Calculations on the silicon–carbon complex (Si_{Ga}–C_{O}) in beta-Ga2O3 (C2/m) (charge 0, spin 1/2, on the Ga site with 4 O at a mean 1.84 Å and the O site with 3 Ga at a mean 1.87 Å, about C1 symmetry, nucleus: Ga with 3 O at 1.86 to 1.91 Å and 1 C at 1.89 Å, 1.89 Å from the atom with the most spin) with PBEsol on HSE06 geometries (remark: the isotropic part lacks core polarization) yield a ⁶⁹Ga isotropic hyperfine coupling of -164 MHz and an axial hyperfine coupling constant b of ⁶⁹Ga (with A∥ = a + 2b) of 5.54 MHz.
With r²SCAN on HSE06 geometries, we obtain for tungsten on the gallium site (W_{Ga}) in α-GaN (charge +2, spin 1/2, about Cs symmetry, nucleus: Ga with 4 N at 1.91 to 2.06 Å, 3.2 Å from the atom with the most spin, mean of 2 alike) (remark: the isotropic part lacks core polarization; in a test radical the isotropic part was over 25% off the all-electron value) a ⁶⁹Ga isotropic hyperfine coupling of 35.6 MHz and an axial hyperfine coupling constant b of ⁶⁹Ga (with A∥ = a + 2b) of 1.24 MHz.